{"formula": "monoclinic tantalum pentoxide (Ta₂O₅)", "sg": "C2/m", "case": "uniaxially strained by +1.6% along [010], zero transverse strain", "xc": "DFT-PBEsol", "strain-induced change in total energy [meV per atom]": 2.874, "uniaxial stress (tension positive) [GPa]": 3.423}
{"formula": "rhombohedral HfTi₆C₂N₅", "sg": "R3m", "case": "-3.6% biaxial strain parallel to (0001), zero out-of-plane strain", "xc": "MACE-MPA-0 (machine-learned potential)", "strain-induced change in total energy [meV per atom]": 55.44, "average of the two in-plane principal stresses (tension taken as positive) [GPa]": -26.48}
{"formula": "cubic BaZrO3", "sg": "Pm-3m", "case": "-1.2% biaxial strain in the (110) plane", "xc": "DFT-PBE", "strain-induced change in total energy [meV per atom]": 4.348, "average of the two in-plane principal stresses (tension taken as positive) [GPa]": -3.787}
{"formula": "Na3As-type Rb3As", "sg": "P63/mmc", "case": "+1% biaxial strain in the (0001) plane", "xc": "MACE-MPA-0 (machine-learned potential)", "strain-induced change in total energy [meV per atom]": 0.725, "average of the two in-plane principal stresses (tension taken as positive) [GPa]": 0.264}
{"formula": "orthorhombic HgZn₄Se₄Te", "sg": "Imm2", "case": "+2.4% biaxial strain parallel to (001), zero out-of-plane strain", "xc": "PET-OMAD-S (machine-learned potential)", "strain-induced change in total energy [meV per atom]": 10.37, "average of the two in-plane principal stresses (tension taken as positive) [GPa]": 2.653}
{"formula": "monoclinic Ga₅AlAs₆", "sg": "Cm", "case": "+0.75% isotropic strain within the (001) plane", "xc": "MACE-MPA-0+D3(BJ) (machine-learned potential)", "strain-induced change in total energy [meV per atom]": 1.258, "average of the two in-plane principal stresses (tension taken as positive) [GPa]": 1.161}
{"formula": "monoclinic InGa₃PAs₃", "sg": "Pm", "case": "-1.5% strain applied along the [010] axis", "xc": "DFT-PBEsol", "strain-induced change in total energy [meV per atom]": 1.825, "uniaxial stress (tension positive) [GPa]": -1.599}
{"formula": "CdZn2HgSe2Te2", "sg": "Cmm2", "case": "+4.5% shear strain between [010] and [100]", "xc": "MACE-MPA-0 (machine-learned potential)", "strain-induced change in total energy [meV per atom]": 1.811, "shear stress τ [GPa]": 0.430}
{"formula": "Ti2S3Se", "case": "sheet, +1% uniaxial strain along a shortest lattice vector", "xc": "DFT-PBE", "strain-induced change in total energy [meV per atom]": 0.727, "uniaxial stress (tension positive) [N/m]": 0.717}
{"formula": "cubic WMoO₆", "sg": "Fm3̄m", "case": "+3% isotropic strain within the (001) plane", "xc": "PET-OMat-S (machine-learned potential)", "strain-induced change in total energy [meV per atom]": 41.31, "average of the two in-plane principal stresses (tension taken as positive) [GPa]": 14.33}
{"formula": "tetragonal PZT 50/50 (Pb₂ZrTiO₆)", "sg": "P4mm", "case": "+1% strain applied along the [100] axis", "xc": "MACE-MPA-0 (machine-learned potential)", "strain-induced change in total energy [meV per atom]": 0.430, "uniaxial stress (tension positive) [GPa]": 0.994}
{"formula": "hexagonal In₂GaAlO₆", "sg": "P6̄m2", "case": "-4.5% isotropic strain within the (0001) plane", "xc": "DFT (LDA)", "strain-induced change in total energy [meV per atom]": 60.59, "average of the two in-plane principal stresses (tension taken as positive) [GPa]": -21.32}
{"formula": "CuPt-ordered In₂PAs", "case": "+0.5% strain applied along the [0001] axis", "xc": "DFT-PBEsol", "strain-induced change in total energy [meV per atom]": 0.189, "uniaxial stress (tension positive) [GPa]": 0.473}
{"formula": "MgCdF4", "sg": "Cmmm", "case": "-0.5% biaxial strain in the (001) plane", "xc": "DFT-PBE", "strain-induced change in total energy [meV per atom]": 0.281, "average of the two in-plane principal stresses (tension taken as positive) [GPa]": -0.645}
{"formula": "LiH", "sg": "Fm-3m", "case": "-3.6% biaxial strain in the (111) plane, other dimensions held", "xc": "DFT-PBEsol", "strain-induced change in total energy [meV per atom]": 7.248, "average of the two in-plane principal stresses (tension taken as positive) [GPa]": -4.408}
{"formula": "orthorhombic Hf₂Ti₅N₇", "sg": "Immm", "case": "-1.2% isotropic strain within the (001) plane", "xc": "PET-OMAD-S (machine-learned potential)", "strain-induced change in total energy [meV per atom]": 4.468, "average of the two in-plane principal stresses (tension taken as positive) [GPa]": -6.197}
{"formula": "tetragonal Sn₅SSeTe₃", "sg": "I4mm", "case": "+2% isotropic strain within the (110) plane", "xc": "DFT-PBE", "strain-induced change in total energy [meV per atom]": 6.036, "average of the two in-plane principal stresses (tension taken as positive) [GPa]": 1.484}
{"formula": "Li3Cd", "sg": "Fm-3m", "case": "-1.5% uniaxial strain along [111]", "xc": "DFT-PBEsol", "strain-induced change in total energy [meV per atom]": 0.591, "uniaxial stress (tension positive) [GPa]": -0.646}
{"formula": "Ba2Pt5Pd5", "sg": "Cmmm", "case": "-2.25% biaxial strain in the (001) plane", "xc": "PET-OMat-S (machine-learned potential)", "strain-induced change in total energy [meV per atom]": 11.77, "average of the two in-plane principal stresses (tension taken as positive) [GPa]": -4.412}
{"formula": "Sn2Si3CGe4", "sg": "Imm2", "case": "+1% biaxial strain in the (001) plane", "xc": "PET-OMAD-S (machine-learned potential)", "strain-induced change in total energy [meV per atom]": 1.482, "average of the two in-plane principal stresses (tension taken as positive) [GPa]": 1.105}
{"formula": "trigonal MgZn₅O₆", "sg": "P3m1", "case": "+2% isotropic strain within the (0001) plane", "xc": "PET-OMat-S+D3(BJ) (machine-learned potential)", "strain-induced change in total energy [meV per atom]": 5.836, "average of the two in-plane principal stresses (tension taken as positive) [GPa]": 3.785}
{"formula": "orthorhombic Cs₂PbCdBr₆", "sg": "Pmm2", "case": "+1.2% strain applied along the [010] axis", "xc": "DFT (LDA)", "strain-induced change in total energy [meV per atom]": 0.647, "uniaxial stress (tension positive) [GPa]": 0.544}
{"formula": "BiSb3SeTe5", "sg": "Cm", "case": "-3% biaxial strain in the (001) plane, other dimensions held", "xc": "r2SCAN+D3(BJ)", "strain-induced change in total energy [meV per atom]": 19.43, "average of the two in-plane principal stresses (tension taken as positive) [GPa]": -3.403}
{"formula": "Si3Ge2Sn", "sg": "Imm2", "case": "-1.6% uniaxial strain along [100]", "xc": "GFN1-xTB (tight binding)", "strain-induced change in total energy [meV per atom]": 1.714, "uniaxial stress (tension positive) [GPa]": -1.429}
{"formula": "tetragonal MnFePt₆", "sg": "P4/mmm", "case": "-1.6% isotropic strain within the (100) plane", "xc": "PET-OMat-S (machine-learned potential)", "strain-induced change in total energy [meV per atom]": 5.788, "average of the two in-plane principal stresses (tension taken as positive) [GPa]": -4.153}
{"formula": "trigonal In₅GaP₆", "sg": "P3m1", "case": "+1.5% strain applied along the [0001] axis", "xc": "GFN1-xTB (tight binding)", "strain-induced change in total energy [meV per atom]": 1.636, "uniaxial stress (tension positive) [GPa]": 1.405}
{"formula": "NaLiS2", "sg": "P63/mmc", "case": "-1.5% biaxial strain in the (0001) plane", "xc": "PET-OMAD-S (machine-learned potential)", "strain-induced change in total energy [meV per atom]": 2.023, "average of the two in-plane principal stresses (tension taken as positive) [GPa]": -1.165}
{"formula": "W2MoS3Se3", "case": "sheet, +1.2% uniaxial strain in its plane, at right angles to a shortest lattice vector", "xc": "Stillinger-Weber (force field)", "strain-induced change in total energy [meV per atom]": 1.575, "uniaxial stress (tension positive) [N/m]": 1.370}
{"formula": "PdNiZn2", "sg": "P4/mmm", "case": "-0.8% uniaxial strain along [110]", "xc": "PET-OMat-S (machine-learned potential)", "strain-induced change in total energy [meV per atom]": 0.055, "uniaxial stress (tension positive) [GPa]": -0.023}
{"formula": "Ba2FeNbO6", "sg": "Amm2", "case": "+1.6% biaxial strain in the (001) plane, other dimensions held", "xc": "DFT-PBE", "remark": "doubtful", "strain-induced change in total energy [meV per atom]": 5.041}
{"formula": "wurtzite gallium antimonide", "sg": "P6₃mc", "case": "+1.2% isotropic strain within the (0001) plane", "xc": "DFT-PBEsol", "strain-induced change in total energy [meV per atom]": 2.657, "average of the two in-plane principal stresses (tension taken as positive) [GPa]": 1.310}
{"formula": "monoclinic LuScTa₂O₈", "sg": "Cm", "case": "-2% strain applied along the [100] axis", "xc": "DFT-PBE", "strain-induced change in total energy [meV per atom]": 3.378, "uniaxial stress (tension positive) [GPa]": -3.546}